When the (010) facet of thallium cadmium antimonide (TlCdSb) (space group Pnma) (film thickness 4.9 Å) is calculated with r2SCAN meta-GGA, the ionization potential is 3.99 eV.
We ran r2SCAN+D3(BJ)-ATM on a (100)-oriented Rb2VCl3F surface (space group Immm) (film thickness 8.4 Å) (remark: not the ground state) and found that its magnetic moment is 0.43 μB/atom.
We ran r2SCAN+D3(BJ)-ATM on neutral antisite Pd on the In sublattice in titanium palladium indium antimonide (Ti2Pd2InSb) (space group Fdd2) (24-atom supercell) (remark: doubtful) and found that its net spin moment of the cell is 2.948 μB and its largest spin moment on one atom is 0.545 μB.
When a (010)-oriented ZnSnPSb surface (space group Cc) (film thickness 4.2 Å) is calculated with DFT (PBEsol), the ionization potential is 4.93 eV.